First-principles data

Task: estimate the rev-vdW-DF2 on r2SCAN+rVV10 geometries result for one N2 molecule on free-standing monolayer h-BN with a triangular nine-atom hole (six B and three N) whose 9 rim atoms each carry one H (remark: r2SCAN+rVV10 missed its lab check on the few such cases measured; a lower path may be missing; partly strain, at r2SCAN+rVV10's lattice constant).
Answer: energy at the translocation transition state relative to the isolated gas species and membrane 0.066 eV and permeation barrier from the physisorbed state 0.203 eV

Q: What does RPBE-D3(0) on r2SCAN+rVV10 geometries give for one H2O molecule on free-standing nanoporous graphene (one C6 ring removed, 6 pore-edge C atoms replaced by O) (remark: r2SCAN+rVV10 missed its lab check on the few such cases measured; partly strain, at r2SCAN+rVV10's lattice constant)?
A: The energy at the translocation transition state relative to the isolated gas species and membrane is 0.098 eV and the permeation barrier from the physisorbed state is 0.375 eV.